Computed values

crystal; space group; case; theory; remark; energy of substitution [eV]
BaPd2Cu3; P6/mmm, no. 191; substitutional Au impurity at the Pd site, 1-in-12 replacement; optB88-vdW; doubtful: it includes the strain energy of another functional's geometry; -0.13
CsNaC2; Pbcm, no. 57; substitutional Si impurity at the C site (5-fold site), 1-in-16 replacement; LDA; doubtful: it includes the strain energy of another functional's geometry; 1.01
In3Ga3As2Sb4; Pmm2, no. 25; substitutional Si impurity at the Ga site (site 1 of 3), 1-in-6 replacement; optB88-vdW; doubtful; 1.07
MgZn2Te3; P2_1, no. 4; substitutional Al impurity at the Zn site (site 1 of 2), 1-in-8 replacement; HSE06; doubtful: it includes the strain energy of another functional's geometry; 1.63
Ga2Al2As3Sb; Cm, no. 8; substitutional Te impurity at the Sb site (site 2 of 2), 1-in-6 replacement; OFR2; doubtful: it includes the strain energy of another functional's geometry; 0.43
ZrCoSi; Pnma, no. 62; substitutional Al impurity at the Si site, 1-in-8 replacement; SevenNet-0 (machine-learned potential); -; 1.12
HfTaNb; P3m1, no. 156; substitutional Ti impurity at the Nb site, 1-in-9 replacement; PET-OMat-S (machine-learned potential); -; 0.12
akimotoite (magnesium metasilicate); -; substitutional Au impurity at the Si site, 1-in-8 replacement; MACE-MPA-0 (machine-learned potential); doubtful; 9.71
YRhBi2; C2/m, no. 12; substitutional Ag impurity at the Rh site, 1-in-8 replacement; r2SCAN+SOC; doubtful: it includes the strain energy of another functional's geometry; 0.60
MoPt6Ni5; Cmmm; Ga substituting for Pt (next to 2 Mo, 6 Ni and 4 Pt), 1 in 18; r²SCAN; doubtful; -0.53
Hf2SnSe6; -; substitutional vanadium impurity at the Sn site in a sheet, 1-in-4 replacement; r²SCAN; -; -1.18
In7AsSb6; Cm, no. 8; substitutional Cd impurity at the In site (site 7 of 7), 1-in-21 replacement; r²SCAN; -; 0.72
Sc3NO3; P2_1/m, no. 11; substitutional F impurity at the O site (site 3 of 3), 1-in-12 replacement; PBEsol; doubtful; 0.48
CaCu2Si; P6_3/mmc, no. 194; substitutional Pt impurity at the Cu site, 1-in-16 replacement; PET-OMat-S (machine-learned potential); -; -1.25
selenium monosulfide; P2_12_12_1, no. 19; substitutional P impurity at the S site (site 2 of 2), 1-in-16 replacement; r2SCAN+D3(BJ)-ATM; doubtful: it includes the strain energy of another functional's geometry; 0.78
nickel nitride; P6_322, no. 182; substitutional Al impurity at the Ni site, 1-in-18 replacement; LDA; doubtful: it includes the strain energy of another functional's geometry; -0.88